Calculated properties

When CsNaSeO4 (P-3m1) is calculated with DFT (PBEsol), the electron effective mass is 0.50 m_e.
When B1 calcium sulfide (+1.5% biaxial (001) strain at constant perpendicular cell length) is calculated with WC (remark: doubtful), the electron effective mass is 0.43 m_e.
When Ge5Si11 (Pm) (-1% biaxial strain in the (001) plane) is calculated with DFT (PBEsol) (remark: doubtful: the gap is so narrow that the bands may be inverted), the electron effective mass is 0.26 m_e.
We ran rev-vdW-DF2 on Hg2FI (I4mm) and found that its electron effective mass is 0.64 m_e.
When ordered AlP0.5As0.5 (Pm) is calculated with PBE+D3, the electron effective mass is 0.32 m_e.
When HfSi2N4 (R3m) (using the GeSi2N4 cell parameters) is calculated with r2SCAN+rVV10, the electron effective mass is 0.47 m_e.
When ordered Sn0.1Si0.9 (Imm2) is calculated with mBJ (remark: doubtful), the electron effective mass is 0.28 m_e.
When ordered In0.75Ga0.25Se (P3m1) is calculated with PBEsol+D3 (remark: doubtful: the gap is so narrow that the bands may be inverted), the electron effective mass is 0.06 m_e.
When NaMgBO3 (C2/c) (-0.5% uniaxial strain along [100]) is calculated with DFT (PBE), the electron effective mass is 0.46 m_e.
When HfZr2TiO8 (C222) ((001)-plane biaxial strain: -3%) is calculated with DFT-LDA, the electron effective mass is 0.71 m_e.
We ran AM05 on GeSiO4 (P21) and found that its electron effective mass is 0.63 m_e.
When Zn3S2Se (P3m1) ((0001)-plane biaxial strain: +1.5%) is calculated with GLLB-SC, the electron effective mass is 0.17 m_e.